Simulation summary

A Br atom (no bond to the surface; accepting 2 H bonds from N, accepting 2 H bonds from O) of reacted HBr (split into Br (with no bond to the surface) and H (on O)) on (OH + H)/AlN(10-10) (one Al-OH bond per top Al, one N-H bond per top N) (coverage 1.08 per nm²) was studied in HSE06 ΔSCF on r²SCAN+rVV10 geometries (remark: its lab check passed, but had no case like this; the surface is metastable, as it has a lower form; other products may be lower), where its binding energy E_b of the bromine 3d5/2 level with respect to the vacuum level of the surface without adsorbates (calibrated to one measured line) equals 72.88 eV.